When Pd substituting for Nb (site 2 of 2) in NbSe2 in P63/mmc (1 in 16) is calculated with HISS (remark: doubtful: the cells may differ in a second way, such as a distortion that only some of them made, so their differences needn't come from the stated change), the DOS within ~0.4 eV of E_F is 0.356 states/eV per atom. When a sulfur substitutional on nitrogen in AlZr₃N in Cmcm, #63 (1 in 6) is calculated with DFT (PBEsol), the DOS within ~0.4 eV of E_F is 0.600 states/eV per atom. We ran WC on Pd substituting for Au (next to 10 Au and 2 Ni) in NiAu7 in Fm-3m (1 in 28) (remark: doubtful) and found that its DOS within ~0.4 eV of E_F is 0.558 states/eV per atom. When N substituting for Ge in GeSi7 in R-3m (under +0.8% of biaxial strain in the (0001) plane ({111} on the underlying cubic axes), 1 in 4) is calculated with GFN1-xTB (tight binding), the DOS within ~0.4 eV of E_F is 0.645 states/eV per atom. When a zirconium substitutional on hafnium in C14 Mn₂Hf in P6₃/mmc, #194 (1 in 12) is calculated with MS1, the DOS within ~0.4 eV of E_F is 1.015 states/eV per atom, the spin polarization near E_F is -32.50 %, the total magnetic moment per cell is 59.49 μ_B and the max. atomic spin moment m_s is 3.175 μ_B. We ran DFT (PBEsol) on a gallium substitutional on mercury in HgMnTe₂ in R3̄m, #166 (1 in 7) and found that its DOS within ~0.4 eV of E_F is 0.511 states/eV per atom, its spin polarization near E_F is 4.29 %, its total magnetic moment per cell is 23.33 μ_B and its max. atomic spin moment m_s is 3.425 μ_B. We ran HSE06 hybrid DFT on a neutral cobalt vacancy in NiCoHf₂Si₂ in R3m, #160 (24-atom cell) and found that its DOS within ~0.4 eV of E_F is 0.178 states/eV per atom, its spin polarization near E_F is -40.18 %, its total magnetic moment per cell is 2.819 μ_B and its max. atomic spin moment m_s is 1.115 μ_B. We ran r2SCAN meta-GGA on TiHf₂Ge₂ in P4/mbm, #127 and found that its DOS within ~0.4 eV of E_F is 0.700 states/eV per atom. We ran HSE12s on a silver substitutional on nickel in NiRh₃ in Pm3̄m, #221 (1 in 8) and found that its DOS within ~0.4 eV of E_F is 0.466 states/eV per atom, its spin polarization near E_F is -53.12 % and its max. atomic spin moment m_s is 1.535 μ_B. We ran SOGGA on a phosphorus substitutional on carbon (next to 3 Ti and 3 W) in Ti₂WZr₂C₅ in R3m, #160 (1 in 20) and found that its DOS within ~0.4 eV of E_F is 0.210 states/eV per atom. We ran DFT (PBEsol) on In substituting for Cd in CdSnAsSb in R3m (1 in 7) and found that its DOS within ~0.4 eV of E_F is 0.140 states/eV per atom. When an iron substitutional on osmium in Os₂GdSi₂ in I4/mmm, #139 (1 in 10) is calculated with DFT (PBEsol), the DOS within ~0.4 eV of E_F is 0.645 states/eV per atom, the spin polarization near E_F is -6.03 %, the total magnetic moment per cell is 35.19 μ_B and the max. atomic spin moment m_s is 7.008 μ_B.